Simulation summary

At the PET-OMat-S (machine-learned potential) level, RuNbLiSi [F-43m] shows a volume of 13.8 A^3/atom. According to PET-MAD-S 1.6 (machine-learned potential), GaB3N2P2 [Pm] (remark: without LO-TO splitting) has an ω_max(Γ) of 1290 cm⁻¹. According to DFT-r2SCAN, PdCs2F6 [Fm-3m] has an incompressibility of 19 GPa. At the r2SCAN+SOC level, Ag2YMg [P4/mmm] (remark: doubtful: it includes the strain energy of another functional's geometry) shows an E_form of -0.25 eV/atom.